rev-vdW-DF2 gives the band of the bend of SiH bonded to Ge and two Si (2 modes per cell) at the reacting site before the step GeH3* → GeH* + H2(g) (at two bonded surface atoms (Ge-GeH3 and Ge-H)) on Si(110) surface with all other sites capped by H (1.3 nm² cell) (remark: not checked against measurements) an absolute IR intensity A per cell (E-field perpendicular to the surface) of 1.1 km/mol.

DFT (PBEsol) gives the band of the symmetric Si-O stretch of O bonded to two Si (mixed with the skeletal bend at Si bonded to C and three O; motion of the slab's own bonds; one mode per cell) at the reacting site after the step O-H* + Si(nPr)(OMe)3 → O-Si(nPr)(OMe)2* + MeOH on (101) surface of α-cristobalite SiO2 with 4.9 Q³ silanols/nm² (1.6 nm² cell) (remark: not checked against measurements; the product may have lower forms; less sure, as it couples to atoms that were held) an absolute IR intensity A per cell (E-field perpendicular to the surface) of 3.5 km/mol.